{"formula": "C6H5N3OS", "sg": "P21", "case": "at 6 GPa", "xc": "r2SCAN+rVV10", "calculated smallest direct gap [eV]": 2.652}